DFT results

compound, case, functional, strain-induced change in total energy [meV atom⁻¹], direction-averaged in-plane stress σ_ip (positive for tension) [GPa]
rutile (TiO2), (100)-plane biaxial strain: +0.75%, PBEsol, 1.054, 2.386